compound  symmetry  system  method  remark  result
Sn3S4Se2  -  substitutional P on the Se site (P_Se) in a sheet, 16.7% P doping  r2SCAN  doubtful  work function φ 6.43 eV
CuBS2  I-42d, No. 122  substitutional Re on the Cu site (Re_Cu), 1 out of 8  LDA  doubtful: the moment doesn't fit the electron count, so bands are partly filled on this k-mesh  net spin magnetization integrated over the cell 0.666 μ_B; max. atomic spin moment ms 0.344 μ_B